Calculated properties

## orthorhombic AgCo2SeCl3 (space group P2221)
DFT-r2SCAN results
largest atomic moment: 2.45 μB
magnetisation: 0.00 T
lead of parallel spins over the best other order: -49.5 meV per magnetic atom

## monoclinic VTcI6 (space group P21/m)
r2SCAN+rVV10 results
largest atomic moment: 2.25 μB
magnetisation: 0.00 T
lead of parallel spins over the best other order: -98 meV per magnetic atom

## tetragonal Rb2FeF5 (space group P4/mmm)
DFT-r2SCAN results
largest atomic moment: 3.97 μB
magnetisation: 0.00 T
lead of parallel spins over the best other order: -67.5 meV per magnetic atom
experiment: Rb2FeF5 (Pnma): ordered moment 3.4 μB (for Fe, extrapolated to low temperature, non-collinear, neutron diffraction)

## orthorhombic LuFe6Ga6 (space group Immm)
DFT-r2SCAN results
largest atomic moment: 2.43 μB
magnetisation: 0.83 T
size of the spin polarisation at Fermi level: 52 %

## rhombohedral NaCoF3 (space group R3c)
r2SCAN+U results
largest atomic moment: 2.63 μB
magnetisation: 0.00 T
lead of parallel spins over the best other order: -28 meV per magnetic atom
experiment: NaCoF3 (Pnma): ordered moment 3.4 μB (for Co, 4.2 K)

## orthorhombic GdCoIr2B2 (space group Cmmm)
DFT-r2SCAN results
remark: the magnetic order is undecided
largest atomic moment: 7.11 μB
magnetisation: 0.00 T
size of the spin polarisation at Fermi level: 0.0 %

## TaMnP (space group P-62m)
DFT-r2SCAN results
largest atomic moment: 2.43 μB
magnetisation: 0.21 T
size of the spin polarisation at Fermi level: 6 %
lead of parallel spins over the best other order: -147 meV per magnetic atom

## NaZr2VF11 (space group C2/m)
r2SCAN+U results
largest atomic moment: 2.27 μB
magnetisation: 0.00 T
lead of parallel spins over the best other order: -1 meV per magnetic atom